We ran GGA-PBEsol on RuCs2F2IBr3 (space group Fmm2) (remark: doubtful: the cell and its end members may not have kept one structure) and found that its energy of mixing from Cs2RuF2Br4 and Cs2RuF2I4 in the I4/mmm structure is 4.188 meV/atom. We ran GGA-PBEsol on RuCs2F2I2Br2 (space group Fmmm) (remark: doubtful: the cell and its end members may not have kept one structure) and found that its energy of mixing from Cs2RuF2Br4 and Cs2RuF2I4 in the I4/mmm structure is 1.527 meV/atom. We ran GGA-PBEsol on RuCs2F2I3Br (space group Fmm2) (remark: doubtful: the cell and its end members may not have kept one structure) and found that its energy of mixing from Cs2RuF2Br4 and Cs2RuF2I4 in the I4/mmm structure is 4.288 meV/atom.